r2SCAN+rVV10 gives γ-TiAl (P4/mmm) (+2.25% uniaxial strain along [110]) a N(E) within ~0.2 eV of E$_F$ of 0.819 states/eV per atom, an average band velocity magnitude at E$_F$ of 3.994 10⁵ m/s, an E$_{strain}$ of 3.563 meV atom⁻¹ and a longitudinal stress in uniaxial tension (+) or compression (−) of 3.294 GPa. rev-vdW-DF2 predicts that ZrOI₂ (R3m, rhombohedral) has a calculated lowest direct bandgap of 0.767 eV. r2SCAN gives cubic K$_3$VTe$_4$ (I$\bar{4}$3m) a CBM effective mass of 0.89 m0. PBEsol gives cubic MnTiF$_6$ (manganese fluorotitanate) (Fm$\bar{3}$m) (-0.5% biaxial strain parallel to (111)) (remark: doubtful) a directional harmonic mean hole mass ⟨1/m$_h$*⟩⁻¹ of 1.386 m0.